Calculated properties

Formula	System	Method	Remark	Adsorption energy with surface reaction, referenced to the gas-phase molecule (exothermic negative) [eV]
AlCl3/AlN(10-10), clean surface	coverage 1.08 per nm², reacted: split into AlCl2 (on Al and N) and Cl (on Al), 1 Al-Cl bond opened	rev-vdW-DF2//r2SCAN+rVV10	not checked against measurements; counts from the monomer, though the vapour can be largely dimers; other products may be lower	-4.06
Hf(NEt2)4 adsorbed on Mo(110), with half a layer of O in threefold hollows (2×1)	coverage 0.55 per nm², reacted: split into HfC12H30N3 (on O) and C4H10N (on Mo), 1 Hf-N bond opened	vdW-DF2	not checked against measurements; the product may have another structure in this method; other products may be lower	-1.84
(3-dimethylaminopropyl)dimethylindium adsorbed on bare Cu(111)	coverage 1.14 per nm², reacted: split into InC6H15N (on Cu) and CH3 (on Cu), 1 In-C and 1 In-N bonds opened	vdW-DF2	the same calculation in r2SCAN+rVV10 missed its lab check; other products may be lower	-0.64
BuSH adsorbed on bare NiSi(010), in the setting Pnma, whose b is the shortest axis	coverage 0.89 per nm², reacted: split into C4H9S (on Si) and H (on Si), 1 S-H bond opened	r2SCAN+rVV10	not checked against measurements; the thin slab distorts; the surface is metastable, as it has a lower form; other products may be lower	-2.46
SiCl4 on clean amorphous Al2O3	coverage 0.90 per nm², reacted: split into SiCl2 (on O) and 2 × Cl (on Al), 2 Si-Cl bonds opened	r2SCAN+rVV10	not checked against measurements; one small patch, and a learned potential made the glass; other products may be lower	-3.03
Si2H6 on the Ge(100)-(2×1):Cl surface, one Cl on every dimer atom	coverage 0.78 per nm², reacted: split into SiH3Cl (with Cl from the surface, unbound) and SiH3 (on Ge), 1 Si-Si bond opened	r2SCAN+rVV10	not checked against measurements; other products may be lower	-0.99
GaEt3 adsorbed on Si(100)-(2×1), with one Cl on each dimer atom	coverage 0.85 per nm², reacted: split into GaC4H10Cl (with Cl from the surface, unbound) and C2H5 (on Si), 1 Ga-C bond opened	RPBE-D3//r2SCAN+rVV10	not checked against measurements; other products may be lower	-1.20
acetic acid adsorbed on GaN(0001), with NH2 on three in four of the top Ga atoms and NH3 on the rest	coverage 0.95 per nm², reacted: split into C2H3O2 (unbound) and H (on N), 1 O-H bond opened	RPBE-D3//r2SCAN+rVV10	not checked against measurements; the slab has an unscreened polarization field; other products may be lower	-0.68
HCl adsorbed on amine-functionalized monoclinic HfO2(001) with bridging NH2 and bridging OH at 3.8 and 3.8 per nm², respectively	coverage 0.95 per nm², reacted: split into Cl (on Hf) and H (on O), 1 Cl-H bond opened	RPBE-D3//r2SCAN+rVV10	not checked against measurements; the surface is metastable, as it has a lower form; other products may be lower	-1.12
HBr adsorbed on bare TiSi2(001), Strukturbericht type C54	coverage 0.64 per nm², reacted: split into Br (on Ti) and H (on Si and Ti), 1 Br-H bond opened	RPBE	not checked against measurements; the thin slab distorts; the surface is metastable, as it has a lower form; other products may be lower	-1.84
HCl at the clean hexagonal La2O3(0001) surface	coverage 0.83 per nm², reacted: split into Cl (on La) and H (on O), 1 Cl-H bond opened	RPBE-D3//r2SCAN+rVV10	not checked against measurements; other products may be lower	-1.61
EtOH adsorbed on bare θ-TaN(0001), ending in Ta	coverage 1.12 per nm², reacted: split into C2H5O (on Ta) and H (on Ta), 1 O-H bond opened	r2SCAN+rVV10	this method missed its lab check; the surface is metastable, as it has a lower form; other products may be lower	-4.00